DFT-r2SCAN run on CaPdNiAl₅ (space group Imm2), (010) facet, 10.9 Å slab finished: theoretical energy band gap = 0.00 eV
vdW-DF3-opt2 run on Ca₂Pt₂Pd₂P₃ (space group I4̄m2), (100) facet, 8.2 Å slab finished: work function = 4.46 eV
DFT-HSE06 run on CsK2Br3 (space group Immm), (010) surface, 10.3 Å film finished: theoretical energy band gap = 5.35 eV
DFT-r2SCAN run on MnNi₂Zn (space group Fm3̄m), (110) facet, 4.0 Å slab finished: mean density of states in a window of roughly ±0.2 eV centred on EF = 0.478 states/eV per atom, maximum local spin moment = 4.119 μ_B
DFT-HSE06 run on Sn₅Ge₄Si₃ (space group Pm), neutral silicon monovacancy (next to 4 Sn), supercell of 24 atoms finished: theoretical energy gap between occupied and unoccupied states = 0.000 eV
HISS run on AuCuF₆ (space group P2₁/c), (010) facet, 5.5 Å slab finished: ionization potential (IP) = 11.04 eV
DFT-HSE06 run on Ca5In (space group P4/mmm) finished: mean density of states in a window of roughly ±0.4 eV centred on EF = 0.708 states/eV per atom
DFT-PBEsol run on Hf4ZrCo5 (space group P4/mmm), (110) surface, 4.4 Å film finished: work function = 3.81 eV
rSCAN run on cubic Laves phase NbCo₂, bismuth on the niobium site, 1/8 substitution (remark: doubtful: it includes the strain energy of another functional's geometry) finished: substitution energy E_sub = 1.59 eV
mTASK run on Sr₂PdAg (space group Fm3̄m), (110) facet, 13.2 Å slab finished: theoretical energy band gap = 0.00 eV
BEEF-vdW run on BaPt₂P₃ (space group P2₁/c), cobalt on the platinum site (site 1 of 3), 1/8 substitution (remark: doubtful: the moment doesn't fit the electron count, so bands are partly filled on this k-mesh) finished: total magnetic moment per cell = 0.751 μ_B, maximum local spin moment = 0.601 μ_B
DFT-r2SCAN run on Li₂InSbSe₄ (space group I4̄m2), (100) facet, 8.4 Å slab finished: ionization potential (IP) = 4.79 eV
OFR2 run on MoRu₃Al₂ (space group P4/mmm), (110) facet, 8.4 Å slab finished: theoretical energy band gap = 0.00 eV
DFT-HSE06 run on CsVI₃ (space group P6₃/mmc) (remark: not the ground state) finished: lattice parameter a = 8.277 angstrom, lattice parameter c = 7.006 angstrom; vs experimental value: a = 8.1, c = 6.77 Å (CsNiCl3 type)
DFT (LDA) run on Pb₅CdS₃Se₃ (space group Pmm2), iodine on the sulfur site (site 1 of 3), 1/6 substitution finished: substitution energy E_sub = 0.60 eV
DFT-r2SCAN run on Pd₃In₂Sb, thin (110)-oriented layer, thickness t ≈ 12 Å (ordered-cell indices) finished: work function = 4.47 eV
r2SCAN+rVV10 run on Hf₃Mn₂Pd (space group P4/mmm), (110) facet, 4.5 Å slab finished: mean density of states in a window of roughly ±0.2 eV centred on EF = 0.737 states/eV per atom, near-EF spin polarization = 0.94 %, maximum local spin moment = 3.333 μ_B
SG4 run on TiW₂Mo₄Al (space group R3̄m), neutral tungsten-on-titanium antisite defect, supercell of 32 atoms finished: mean density of states in a window of roughly ±0.4 eV centred on EF = 0.771 states/eV per atom
DFT-r2SCAN run on Ti6Ga2As (space group P-62m), (10-10) surface, 18.1 Å film finished: mean NN distance = 2.618 angstrom, vertical distance between the film's topmost and bottommost nuclei = 16.55 angstrom, minimum distance between any two atoms = 2.529 angstrom
DFT-PBEsol run on Sc2ZrO (space group P63/mmc), (10-10) surface, 5.4 Å film finished: γ_surf = 1.63 J/m^2
DFT (LDA) run on Cs₂PoI₆ (space group Fm3̄m), (111) facet, 13.5 Å slab (remark: doubtful: it includes the strain energy of another functional's geometry) finished: γ_surf = 0.09 J/m^2
PET-OMat-S (machine-learned potential) run on ZrAgIn₂ (space group P4/mmm) finished: V/N = 21.2 Å³ per atom
DFT-PBEsol run on YAgSnTe₃ (space group P2₁/m), (001) facet, 9.4 Å slab finished: γ_surf = 0.33 J/m^2
DFT-HSE06 run on FeCo3Ga2 (space group P4/mmm) (remark: doubtful: it includes the strain energy of another functional's geometry) finished: formation energy per atom = -0.26 eV per atom